Simulation summary

Crystal  Case  Method  Remark  Result
a Si vacancy near the interface of Si3N4 on Si(001)  3.8 Å into the Si from interface 1, at a site bonded to 4 Si  DFT-HSE06  one site in one model; the defect moves or rebonds away from this site; includes a wider rearrangement of the stack; the carrier is trapped on other atoms nearby; not converged with the cell's size; this method missed its lab check; includes rebonding  offset ΔQ of the potential energy minima in the configuration coordinate diagram, +2/0 18.1 amu^½ Å
4H-SiC(0001) with each top Si singly capped by H, 9.2 H per nm² of which are replaced by Cl  0.98 nm^2 surface supercell  HSE06//r2SCAN+rVV10  a rebuilt layer, which a real surface needn't reach; on the hexagonally stacked one of this polytype's two terraces; r2SCAN+rVV10 missed its lab check on level shifts  HOMO level of the slab's upper half relative to vacuum -7.42 eV; E_LUMO − E_vac for the upper half of the slab -4.19 eV